compound; system; theory; remark; result
clean C54-TiSi₂(001); "reaction [C2H6N]* + Ru(tmm)(CO)3 → [C2H6N]Ru(tmm)(CO)2* + CO (Ru(tmm)(CO)3 = tricarbonyl(trimethylenemethane)ruthenium) at a full inhibitor layer of bis(dimethylamino)dimethylsilane (bound by SiMe2(NMe2)2 → SiC4H12N* + C2H6N*; 1.3 per nm²), 1.57 nm² periodic slab, gas held at 10 Pa"; transition-state theory on r²SCAN+rVV10; "not checked against measurements; a higher saddle may lie on the way; from a constrained structure, not a true saddle; the constraint may raise the top; the slab has a lower form; the true top may be higher; with estimated vibrations"; "log10 of the net rate per site in s⁻¹ at 150 °C, for this reaction in the absence of competing ones -32.1; log10 of the net rate per site in s⁻¹ at 250 °C, for this reaction in the absence of competing ones -26.4; log10 of the net rate per site in s⁻¹ at 350 °C, for this reaction in the absence of competing ones -22.5"
clean Mo(110); "reaction GaMe3 → C3H8Ga* + H* (by C-H scission; GaMe3 = trimethylgallium) at a full inhibitor layer of butanethiol (bound by BuSH → C4H9S* + ½ H2; 5.9 per nm²), 1.54 nm² periodic slab, gas held at 10 Pa"; transition-state theory on rev-vdW-DF2//r²SCAN+rVV10; "not checked against measurements; an unconfirmed saddle; assumes that the H is carried off; with estimated vibrations"; "log10 of the net rate per site in s⁻¹ at 150 °C, for this reaction in the absence of competing ones -27.0; log10 of the net rate per site in s⁻¹ at 250 °C, for this reaction in the absence of competing ones -22.1; log10 of the net rate per site in s⁻¹ at 350 °C, for this reaction in the absence of competing ones -18.7"
amorphous Si₃N₄, surface groups: 4.3 NH₂/nm² + 4.3 NH/nm²; "reaction [C4H7O2]* + HfCl4 → Cl* + [C4H7O2]HfCl3 at a full inhibitor layer of butanoic acid (bound by nPrCOOH + NH2* → C4H7O2* + NH3; 4.3 per nm²), 1.16 nm² periodic slab, gas held at 10 Pa"; transition-state theory on rev-vdW-DF2//r²SCAN+rVV10; "not checked against measurements; a higher saddle may lie on the way; an unconfirmed saddle; its edge-sharing tetrahedra may be unusually reactive; one patch of a glass that a learned potential made; the separated products may be too high; the slab has a lower form; with estimated vibrations"; "log10 of the net rate per site in s⁻¹ at 150 °C, for this reaction in the absence of competing ones -25.2; log10 of the net rate per site in s⁻¹ at 250 °C, for this reaction in the absence of competing ones -20.7; log10 of the net rate per site in s⁻¹ at 350 °C, for this reaction in the absence of competing ones -17.7"
amorphous WO₃ surface bearing 4.1 OH groups per square nanometer, a model of the native oxide on W metal; reaction OH* + BuSH → SBu* + H2O (BuSH = butanethiol), 1.46 nm² periodic slab, gas held at 10 Pa; transition-state theory on rev-vdW-DF2//r²SCAN+rVV10; "this method missed its lab check on sticking probabilities; an upper limit; from a constrained structure, not a true saddle; one patch of a glass that a learned potential made; with estimated vibrations"; "log10 of the net rate per site in s⁻¹ at 150 °C, for this reaction in the absence of competing ones -7.2; log10 of the net rate per site in s⁻¹ at 250 °C, for this reaction in the absence of competing ones -5.9; log10 of the net rate per site in s⁻¹ at 350 °C, for this reaction in the absence of competing ones -4.9; log10 of the net rate per site in s⁻¹ at 450 °C, for this reaction in the absence of competing ones -4.2"